Calculated properties

| crystal | symmetry | method | result |
|---|---|---|---|
| AgAlSe2 | P3m1 | r2SCAN with spin–orbit coupling | valence spin splitting 10 meV; conduction spin splitting 0.00 meV |
| FrTl(SeO4)2 | R-3 | r2SCAN with spin–orbit coupling | valence spin splitting 0.00 meV; valence spin splitting coefficient α 0.00 eV Å; conduction spin splitting 0.00 meV; conduction spin splitting coefficient α 0.00 eV Å |